Calculated properties

| Crystal | System | Theory | Remark | Activation energy E_a measured from the adsorbed state [eV] | Barrier height measured from the separated reactants [eV] | Transition-state energy relative to the adsorbed products [eV] | Overall kinetic barrier (largest E_later − E_earlier over all pairs of states, counting desorption) [eV] |
|---|---|---|---|---|---|---|---|
| hydroxylated α-cristobalite SiO2(101) (single silanols, 4.9 OH/nm²) | reaction Ga-O-H* + TiCl4 → Ga-O-TiCl3* + HCl (next cycle's ligand exchange; following O-H* + GaMe3 → O-GaMe2* + CH4 and then O-GaMe2* + H2O → O-GaMe(OH)* + CH4 and then O-GaMe(OH)* + H2O → O-Ga(OH)2* + CH4; the grafted Ga is bonded to one O and one OH of the surface), lateral cell size 1.63 nm² | RPBE//r2SCAN+rVV10 | r2SCAN+rVV10 missed its lab check on barriers; the starting surface has a lower form | 0.20 | 0.38 | 0.44 | 0.38 |